## cubic ordered Mg0.5Zn0.5 (space group No. 221), P = 5 GPa
GGA-PBEsol results
lattice parameter a: 3.175 Å
calculated density: 4.653 g/cm3
average nearest-neighbor distance ⟨dNN⟩: 2.750 Å
shortest Mg–neighbor distance in the first coordination shell: 2.750 Å
first-shell Mg bond distance (max.): 2.750 Å
volumetric strain: -7.239 %